{"compound": "gamma-Na2MoO4", "method": "r²SCAN", "Mo quadrupolar coupling constant CQ (absolute value) [MHz]": 2.92, "highest Mo NQR frequency [MHz]": 0.819, "zz component of the O electric-field-gradient tensor in its principal axis system [×10²¹ V/m²]": -1.41, "EFG asymmetry parameter η at the O site": 0.88, "O quadrupolar coupling constant CQ (absolute value) [MHz]": 0.871, "highest O NQR frequency [MHz]": 0.235}
{"compound": "ZrTi2Se4", "space_group": "C2/m, no. 12", "method": "HSE06", "computed electronic band gap [eV]": 0.00}
{"compound": "EuRuB", "space_group": "P4/nmm", "method": "r2SCAN+rVV10", "ε″ (interband, 0.5 eV)": 40, "ε″ (interband, 0.75 eV)": 23, "ε″ (interband, 1 eV)": 11, "ε″ (interband, 1.25 eV)": 8.6, "ε″ (interband, 1.5 eV)": 7.2, "ε″ (interband, 2 eV)": 6.4}
{"compound": "C18H18N4NiO6", "space_group": "P-1, no. 2", "method": "r2SCAN+rVV10", "n(C 2p) per atom summed over filled states": 2.6, "centroid of the occupied C 2p PDOS (E_VBM = 0) [eV]": -5.32, "n(O 2p) per atom summed over filled states": 4.8, "centroid of the occupied O 2p PDOS (E_VBM = 0) [eV]": -4.40}
{"compound": "TlAsO3", "space_group": "P-31c, no. 163", "method": "r2SCAN+rVV10", "effective hole mass parallel to the ab plane [m_e]": 0.90, "mh* along c [m_e]": 0.28}
{"compound": "Nb3Ru2Ir", "space_group": "Cmmm, no. 65", "method": "r²SCAN", "reflectivity for light of wavelength 450 nm [%]": 60, "reflectivity for light of wavelength 550 nm [%]": 63, "reflectivity for light of wavelength 633 nm [%]": 61, "reflectivity for light of wavelength 650 nm [%]": 60}
{"compound": "Na2SrVCl6", "space_group": "R3, no. 146", "method": "HSE06", "max abs(m) in V atomic spheres [μ_B]": 2.53}
{"compound": "Sr4GeP", "space_group": "P4/mmm, no. 123", "method": "r²SCAN", "density of states at the Fermi level [per eV per atom]": 0.34}
{"compound": "K3TcO3", "space_group": "Cmcm, no. 63", "method": "r²SCAN", "ΔE to next VB (same spin) [eV]": 0.17}
{"compound": "Ba3Al2Ge4", "space_group": "C2/m", "method": "r²SCAN", "n(Ba 5p) per atom summed over filled states": 6.0, "occupied Ba 5p band center relative to the Fermi level [eV]": -13.66, "n(Al 3p) per atom summed over filled states": 2.1, "occupied Al 3p band center relative to the Fermi level [eV]": -3.67, "n(Ge 4s) per atom summed over filled states": 1.5, "occupied Ge 4s band center relative to the Fermi level [eV]": -7.95}
{"compound": "YbBe2Si2", "space_group": "P4/nmm, no. 129", "method": "r²SCAN", "resistivity–mean free path product along the worst axis [×10⁻¹⁶ Ω m²]": 50.7}
{"compound": "Ba4PtAu2", "space_group": "C2/m", "method": "r²SCAN", "unscreened Drude plasma frequency ħω_p [eV]": 2.10, "minimum unscreened plasma energy over polarizations [eV]": 1.89, "lowest volume plasmon energy Ep [eV]": 2.52, "width Δ(ħω) of the transparency band above the plasmon [eV]": 0.00, "plasmonic FOM (−Re ε/Im ε) at 633 nm": 0.67, "solar absorptivity of the opaque material [%]": 51}
{"compound": "ScCo6As4", "space_group": "P-6m2", "method": "r²SCAN", "average volume per atom [Å3/atom]": 12.9}
{"compound": "La5Te7", "space_group": "C2/m, no. 12", "method": "r2SCAN+rVV10", "elastic tensor component C44 [GPa]": 17.9, "elastic tensor component C55 [GPa]": 18.7, "elastic tensor component C66 [GPa]": 29.3, "elastic tensor component C15 [GPa]": -3.9, "elastic tensor component C25 [GPa]": -2.1, "elastic tensor component C35 [GPa]": -2.2}
{"compound": "YCrFe11", "space_group": "Imm2, no. 44", "method": "r²SCAN", "saturation magnetic polarisation Js [T]": 1.65, "spin polarization at EF [%]": -29}
{"compound": "Rb3CdNi2F9", "space_group": "P-3m1, no. 164", "method": "r2SCAN+U", "computed direct gap Eg^dir [eV]": 5.10}
{"compound": "Ba2Au6GeSi", "space_group": "C2/m, no. 12", "method": "r²SCAN", "ε″ (interband, 0.5 eV)": 70, "ε″ (interband, 0.75 eV)": 49, "ε″ (interband, 1 eV)": 26, "ε″ (interband, 1.25 eV)": 21, "ε″ (interband, 1.5 eV)": 19, "ε″ (interband, 2 eV)": 13}
{"compound": "Ru2Sb3P", "space_group": "Pm", "method": "r2SCAN shifted to the HSE06 gap", "computed absorption onset relative to the band gap [eV]": 0.64, "direct optical absorption onset E_onset at 10 μm⁻¹ [eV]": 1.34, "absorption coefficient at 589 nm from direct transitions [per μm]": 23, "maximum theoretical PV efficiency for a 0.5-micrometer-thick absorber (direct absorption only) [%]": 5.2}
{"compound": "AgIn4Sn", "space_group": "Fddd, no. 70", "method": "r²SCAN", "density of states at the Fermi level [per eV per atom]": 0.43}
{"compound": "CoRhPt2", "space_group": "P4/mmm", "method": "r²SCAN", "total magnetic moment per atom [Bohr magnetons per atom]": 0.79}
{"compound": "YGe", "space_group": "Pnma, no. 62", "method": "r²SCAN", "average QTAIM atomic volume of Y [Å^3]": 17.2, "average QTAIM atomic volume of Ge [Å^3]": 28.2}
{"compound": "In2Ge2O7", "space_group": "Fd-3m", "method": "r²SCAN", "Ge quadrupolar coupling constant CQ (absolute value) [MHz]": 8.62, "highest Ge NQR frequency [MHz]": 1.44}
{"compound": "AmSe2I2", "space_group": "P-1, no. 2", "method": "r2SCAN+rVV10", "n(Am 6d) per atom summed over filled states": 2.1, "n(Am 5f) per atom summed over filled states": 6.4, "occupied Am 5f band center relative to the Fermi level [eV]": -0.87, "n(Se 4p) per atom summed over filled states": 4.1, "occupied Se 4p band center relative to the Fermi level [eV]": -2.68, "n(I 5p) per atom summed over filled states": 5.1}
{"compound": "Ho2Ni2Al", "space_group": "Immm, no. 71", "method": "r²SCAN", "shortest Ni–Ni distance [Å]": 2.49, "distance between the nearest nickel and aluminum atoms [Å]": 2.51, "distance between the nearest holmium and nickel atoms [Å]": 2.83}